Calculated properties

Rb2NaLiZn2O4 in Cm was studied in HSE06 hybrid DFT, where its calculated band gap equals 3.30 eV.
monoclinic AsFCl₂ in No. 8 (under 4.5 GPa) was studied in HSE06+D3(BJ) (remark: without LO-TO splitting), where its highest zone-center phonon equals 566 cm⁻¹.
MgGa<sub>2</sub>Te<sub>2</sub>Se<sub>2</sub> in C2, #5 was studied in MS1, where its calculated band gap equals 1.84 eV.
Hg5S4Te in I-4m2 was studied in r2SCAN meta-GGA, where its volume equals 27.8 Å³ per atom.
Hg<sub>2</sub>WMoN<sub>4</sub> in P-6m2, #187 was studied in DFT (PBEsol), where its density of states within about 0.2 eV of the Fermi level equals 0.353 states/eV per atom.
Sc<sub>2</sub>Ni<sub>3</sub>Pt in R-3m, #166 was studied in SevenNet-l3i5 (machine-learned potential) (remark: without LO-TO splitting), where its highest zone-center phonon equals 327 cm⁻¹.
Within r2SCAN meta-GGA, BaSr<sub>2</sub>As<sub>2</sub> in P-3m1, #164 is found to have a formation energy of -1.36 eV per atom.
Within HSE06 hybrid DFT, BaCdOTe in P6<sub>3</sub>mc, #186 is found to have a calculated band gap of 2.50 eV.
MgZnTe<sub>2</sub> in I-42d, #122 was studied in HSEsol+SOC, where its lowest optical phonon at the zone centre (negative if imaginary) equals 55.30 cm⁻¹.
LiAgRuH<sub>6</sub> in P-6m2, #187 was studied in DFT (PBEsol), where its formation energy equals 0.17 eV per atom.
Within DFT (PBEsol), Cu2GeTe3 in Imm2 (-2.25% uniaxial strain along [001], other dimensions held) is found to have a density of states within about 0.2 eV of the Fermi level of 0.172 states/eV per atom, an energy relative to the unstrained cell of 3.173 meV/atom and a uniaxial stress, positive in tension of -1.747 GPa.
rubidium silicide (RbSi) in P3m1, #156 was studied in MACE-MPA-0 (machine-learned potential) (remark: doubtful: it includes the strain energy of another functional's geometry), where its formation energy equals 0.12 eV per atom.
Within r²SCAN+D3(BJ)-ATM, Cu<sub>2</sub>InGaSe<sub>4</sub> in I-4, #82 ([110] axis strained by +2%, remaining dimensions unchanged) is found to have an energy relative to the unstrained cell of 3.084 meV/atom and a uniaxial stress, positive in tension of 2.126 GPa.
Fe6SnSi in P4/mmm was studied in PET-OMat-S (machine-learned potential) (remark: without LO-TO splitting), where its highest zone-center phonon equals 324 cm⁻¹.
Within DFT-LDA, Pb<sub>2</sub>SnS<sub>2</sub>Se in P3m1, #156 is found to have a lowest optical phonon at the zone centre (negative if imaginary) of 42.39 cm⁻¹.
Within PET-OMat-S (machine-learned potential), BaPdP in P-6m2, #187 is found to have a shear modulus (Hill average) of 23.14 GPa, a Young's modulus (Hill average) of 61.86 GPa, an elastic constant C11 of 108.4 GPa, an elastic constant C12 of 71.38 GPa, an elastic constant C13 of 33.23 GPa and an elastic constant C33 of 89.49 GPa.